Computed values

Calculations on LaNi2Ga5 (Immm) with BLYP yield a formation energy of -0.41 eV atom⁻¹.